Calculated properties

Within PBEsol on r2SCAN geometries, the recoil ejection of F from the surface of Si(100)-(2×1) surface with all dimers doubly occupied by F (one per dimer atom) (kick 50° from the outward normal at a random open azimuth to the F atom, which has 1 F-Si bond to the surface and is outermost, 1.18 nm² cell at 0 K) (remark: the same calculation in r2SCAN missed its lab check on differences between elements' cohesive energies) is found to have an unrelaxed removal energy of neutral F (all atoms fixed) of 6.09 eV.
Within r2SCAN+rVV10 on r2SCAN geometries, the recoil ejection of CH3 from the surface of amorphous SiO2 with 2.1 OSiMe3 and 2.1 OH per nm² (kick along the outward normal to the group CH3 as a whole, which has 1 C-Si bond to the surface and whose C lies 0.92 Å below the highest atom, 1.45 nm² cell at 0 K) (remark: not checked against measurements; a learned potential made the glass) is found to have a neutral CH3 removal energy at frozen geometry of 4.38 eV.